- Cu substituting for Mo at the coincidence interface of tetragonal MoSi2(110) with O-terminated α-quartz SiO2(0001), one solute atom per 1.59 nm², matched at 9:7 surface cells, rotated by 19°, SiO2 strained by 4.4% and 4%: r2SCAN (remark: not checked against measurements; an idealized interface, with no sites tried inside the SiO2; the partner has distorted; the conductor would break within itself first; the fracture surfaces are metastable; the bare oxygen-rich face may have a lower form) E_seg,FS (substitutional site in bulk MoSi2, solute on the MoSi2 fracture surface, negative if favourable) -4.07 eV